1. InZnBa<sub>2</sub> (110) (space group Fm-3m, no. 225), 11.6 Å film: r2SCAN density of states within about 0.2 eV of the Fermi level 0.818 states/eV per atom
2. AgMo<sub>6</sub> (001) (space group Fmmm, no. 69), 15.8 Å film: PBEsol surface energy 3.28 J/m2
3. iridium (0001) (space group P6<sub>3</sub>/mmc, no. 194), 4.4 Å film: HSE06 theoretical band gap 0.00 eV [measured: bulk Ir (phase not stated): band gap 0 eV (metallic, no gap)]
4. AgS<sub>2</sub> (space group Fmmm, no. 69): LDA theoretical band gap 0.00 eV
5. Rh<sub>3</sub>Ta<sub>2</sub> (space group Fdd2, no. 43): HSE06 density of states within about 0.2 eV of the Fermi level 0.475 states/eV per atom
6. Rb2TeSeS4 (space group P1): optB88-vdW formation energy -0.66 eV/atom
7. Pt<sub>4</sub>La<sub>3</sub>Ge<sub>2</sub> (001) (space group C2/m, no. 12), 16.5 Å film: r2SCAN+SOC (remark: doubtful: it includes the strain energy of another functional's geometry) surface energy 0.91 J/m2
8. Zn<sub>3</sub>CdMg<sub>2</sub>S<sub>6</sub> (space group Cm, no. 8), neutral Cd self-interstitial, 24-atom cell: PBEsol (remark: doubtful: it relaxed to a cell whose proportions differ from the given one's by over 8%) theoretical widest gap near the Fermi level 0.972 eV, theoretical gap between filled and empty levels 0.687 eV